{"formula": "V_O near the SiO2/4H-SiC interface, polar (0001) and (000-1) faces", "case": "a-SiO2, 3.4 Å from interface 1 with the Si-terminated (0001) face of 4H-SiC, 2-Si-bonded site", "xc": "TASK", "remark": "one site in one model; a metastable level in HSE06; the same calculation in HSE06 missed its lab check", "Et − Ev (+2/+1), 4H-SiC [eV]": 0.59, "Et − Ev (+1/0), 4H-SiC [eV]": 0.02}